With SG4, we obtain for GaBiTe2 (C2/m) an average volume per atom of 29.0 Å³/atom.
With AM05, we obtain for cubic Ir2Si (Fm-3m, no. 225) a formation energy from the elements of -0.48 eV/atom.